Simulation summary

r2SCAN meta-GGA predicts that a Si dangling bond (backed by three O) with added OH near the interface of SiO2 on Si0.75Ge0.25(001) strained to Si (3.6 Å into the amorphous SiO2 from interface 2) (remark: one site in one model; the site was built around H, so may be tight; a lower structure may be missing; not checked against measurements) has a passivation reaction energy (negative if exothermic) exchanging atoms with O2 molecules and H2 molecules at a Fermi level at mid-gap of Si0.75Ge0.25 of -5.45 eV and a passivation energy ΔE_pass with H2O as precursor and 1/2 H2 as by-product (negative = exothermic), EF at midgap of Si0.75Ge0.25 of -2.97 eV.